Compound	Symmetry	Case	Functional	Remark	Result
amorphous In-Ga-Zn-O (In:Ga:Zn = 4:1:1)	-	Zn atom (bonded to 5 O; 2.89 Å from the defect) at interstitial H (charge -1; as a hydroxyl; nearest metals Zn at 2.3 Å, In at 2.6 Å, In at 2.6 Å, Zn at 2.9 Å and In at 3.0 Å)	LAK on r²SCAN geometries	such values missed their lab check; a learned potential made the glass; it may ionize in a larger cell; metals trap two of the electrons, and in HSE06 such forms are almost never as stable as charge +1	⁶⁷Zn quadrupole coupling C_Q (eQV_zz/h) 12.1 MHz
Ta substituting for Al at the coincidence interface of RuAl(110) with O-terminated α-quartz SiO2(0001)	-	substituting for Al 0.5 Å from the interface plane, one solute atom per 1.26 nm², matched at 10:6 surface cells, rotated by 0°, SiO2 strained by 1.1% and -1%	DFT (r2SCAN)	not checked against measurements; an idealized interface, with no sites tried inside the SiO2; the partner has distorted; may not be fully relaxed; the host has moments that may be an artifact; the interface was relaxed in a higher electronic state	energy change on moving the solute from a substitutional site in bulk RuAl to the segregation site 0.49 eV
CH3CH2C on Si/Ti-terminated Ti5Si3(0001)	-	-	r²SCAN+rVV10//rev-vdW-DF2	the same calculation in rev-vdW-DF2 missed its lab check; run without spin, with rev-vdW-DF2's change with spin added; the program warned about an electronic state	formation energy ΔEf with respect to gaseous CH4 and H2 1.39 eV
amorphous indium-gallium oxide (1:2 In:Ga)	-	In atom (bonded to 5 O and 1 H; to 6 O without the defect; 1.93 Å from the defect) at interstitial H (charge -1; as H on metal; nearest metals Ga at 1.7 Å, In at 1.9 Å, Ga at 3.0 Å, Ga at 3.3 Å and In at 3.3 Å)	HSE06 on r²SCAN geometries	such values missed their lab check, which had only other elements; a learned potential made the glass; usually not the lowest form at this charge	¹¹⁵In nuclear quadrupole coupling constant (C_Q) -241 MHz
Au	No. 225	Si solute substituting for Au at the 60° dislocation with Burgers vector 1/2⟨110⟩, b = 1/2⟨110⟩, line direction ⟨110⟩, slip plane (111), defect spacing of 8.7 Å along the line	DFT (PBEsol)	-	Si nearest-neighbour distance in bulk 2.84 Å; Löwdin charge of Si in the bulk -0.70 e
reaction HCOOH* → HCO* + OH* on Ir(111) precovered with 1.9 hfac per nm²	-	1.61 nm² cell, hfac: hexafluoroacetylacetonate	optB88-vdW//rev-vdW-DF2	the same calculation in rev-vdW-DF2 missed its lab check on clean surfaces' barriers; the layer rearranges into a higher form than its reference, and a lower one may exist	transition-state energy relative to the separately adsorbed products 0.35 eV
Ia-3 phase of In2O3 with iodine incorporated at 1.04% of its oxygen sites (4.8×10²⁰ dopants per cm³)	-	neutral dopants in a periodic supercell, undoped r2SCAN lattice parameters, without SOC	LAK on r²SCAN geometries	not checked against measurements	EF relative to the CB edge (undoped host, equal number of excess electrons, jellium countercharge) 0.814 eV
alpha-GaN	-	nearest-neighbor As(N)–B(Ga) pair, N↑ − N↓ equivalent to 0 μB at q = +2 and 1 μB at q = +1	hybrid DFT (HSE06)	one vibration describes it poorly; such values missed their lab check	Huang–Rhys factor on the q = +2 potential energy surface, starting from the q = +1 structure 20; effective harmonic phonon energy of the q = +2 potential energy curve in the +2/+1 configuration coordinate diagram 33 meV; Huang–Rhys factor on the q = +1 potential energy surface, starting from the q = +2 structure 47; effective harmonic phonon energy of the q = +1 potential energy curve in the +2/+1 configuration coordinate diagram 40 meV; emission linewidth at 0 K for electron capture by the +2 charge state 0.46 eV